Simulation summary

Task: estimate the DFT-r2SCAN result for AgHgPS4 (Pc).
Answer: average atomic basin volume of silver from Bader analysis 21.5 Å^3, average atomic basin volume of mercury from Bader analysis 23.6 Å^3, average atomic basin volume of phosphorus from Bader analysis 10.6 Å^3 and average atomic basin volume of sulfur from Bader analysis 25.2 Å^3

Task: estimate the r2SCAN+rVV10 result for Rb6ReP4 (P63mc).
Answer: average atomic basin volume of rubidium from Bader analysis 32.7 Å^3, average atomic basin volume of rhenium from Bader analysis 19.7 Å^3 and average atomic basin volume of phosphorus from Bader analysis 40.2 Å^3